According to r2SCAN+rVV10, a bismuth atom occupying a tungsten lattice site (Bi_W) in 2H-tungsten(IV) sulfide has a dNN(Bi–S) at q = 0 of 2.59 angstrom, a bismuth displacement from the lattice site in the 0 charge state of 0.11 angstrom, a dNN(Bi–S) at q = -2 of 2.64 angstrom and a bismuth displacement from the lattice site in the -2 charge state of 0.04 angstrom.